compound & symmetry & functional & result \\
\hline
Sr$_3$GeS$_4$ & Pmn2$_1$, No. 31 & r2SCAN+rVV10 & electron DOS effective mass 1.3 m0; CB effective density of states at 300 K 3.9e+19 per cm³; CB1–CB2 separation 0.00 eV; hole effective mass m$_p$* 0.68 m0; valence-band density-of-states effective mass 1.2 m0; valence-band effective DOS at 300 K 3.3e+19 per cm³ \\
Y$_2$Ag$_2$In$_3$ & C2/m, No. 12 & r²SCAN & ΔH$_f$ -0.4 eV per atom \\
CsLiTeBr$_6$ & P312, No. 149 & r2SCAN shifted to the HSE06 gap+SOC & direct optical absorption onset E$_{onset}$ at 1 μm⁻¹ 2.99 eV; computed optical absorption onset relative to E$_g$ 0.04 eV; direct optical absorption onset E$_{onset}$ at 10 μm⁻¹ 3.01 eV; α$_{direct}$ at λ = 589 nm 0.00 per μm; ideal solar cell efficiency for a 0.5 μm thick absorber with direct absorption only 4.7 % \\
Nb$_2$Fe$_3$Zn & R-3m, No. 166 & r²SCAN & volume 14 Å³ per atom \\
La8PtAg2 & C2/m & r²SCAN & stiffness coefficient c$_{46}$ 2.0 GPa \\
Ti$_4$VO$_8$ & P1, No. 1 & r2SCAN+U & stiffness coefficient c$_{24}$ -15.0 GPa; stiffness coefficient c$_{25}$ 2.2 GPa; stiffness coefficient c$_{26}$ -1.6 GPa; stiffness coefficient c$_{34}$ -14.8 GPa; stiffness coefficient c$_{35}$ 27.7 GPa; stiffness coefficient c$_{36}$ 0.8 GPa \\
Ba$_2$Zn$_3$AlSn$_4$ & P-4m2, No. 115 & r²SCAN & CIELAB lightness L* 79; color coordinate a* 1; b* value -4; C* value in CIELAB color space 4 \\
quicklime & - & r2SCAN+SOC & valence-band spin-orbit splitting Δ$_{SO}$ 0.040 eV; spin-splitting energy ΔE (VB) 0.00 meV; valence-band spin-splitting constant 0.00 eV Å; CB spin splitting 0.00 meV; spin-splitting parameter α of the conduction band 0.00 eV Å \\
ZnMo$_2$O$_7$ & P2$_1$, No. 4 & r²SCAN & electron DOS effective mass 10 m0; CB effective density of states at 300 K 8.1e+20 per cm³; CB1–CB2 separation 0.00 eV; hole effective mass m$_p$* 4.6 m0; valence-band density-of-states effective mass 5.7 m0; valence-band effective DOS at 300 K 3.4e+20 per cm³ \\
PtSe$_2$F & P-1, No. 2 & r2SCAN+rVV10 & m$_e$* 0.41 m0 \\
agmantinite (Ag$_2$MnSnS$_4$) & - & r²SCAN & Sn 5p orbital occupancy per atom 1.9; S 3p orbital occupancy per atom 4.9; barycentre of the filled part of the S 3p band referenced to the valence band edge E$_v$ -3.10 eV \\
C$_{14}$H$_{13}$N$_3$O$_6$ & P2$_1$, No. 4 & HSE06 & computed bandgap energy 3.0 eV \\
In$_6$IBr$_5$ & C2/m, No. 12 & r2SCAN+SOC & spin-splitting energy ΔE (VB) 0.00 meV; valence-band spin-splitting constant 0.00 eV Å; CB spin splitting 0.00 meV; spin-splitting parameter α of the conduction band 0.00 eV Å \\
PdPtSbO6 & C2/c & r²SCAN & Pd 4d orbital occupancy per atom 8.2; barycentre of the filled part of the Pd 4d band referenced to the valence band edge E$_v$ -3.12 eV; Pt 5d orbital occupancy per atom 7.6; barycentre of the filled part of the Pt 5d band referenced to the valence band edge E$_v$ -4.21 eV; Sb 5s orbital occupancy per atom 0.7; barycentre of the filled part of the Sb 5s band referenced to the valence band edge E$_v$ -8.71 eV \\
Zr$_2$AgGa$_2$ & C2/m, No. 12 & r²SCAN & reflectance (λ = 450 nm) 43 %; reflectance (λ = 550 nm) 46 %; reflectance (λ = 633 nm) 49 %; reflectance (λ = 650 nm) 50 % \\
K$_2$MnSnTe$_4$ & I-42m, No. 121 & r2SCAN+rVV10 shifted to the HSE06 gap & computed optical absorption onset relative to E$_g$ 0.48 eV; direct optical absorption onset E$_{onset}$ at 10 μm⁻¹ 2.24 eV; α$_{direct}$ at λ = 589 nm 3.1 per μm; ideal solar cell efficiency for a 0.5 μm thick absorber with direct absorption only 17.4 % \\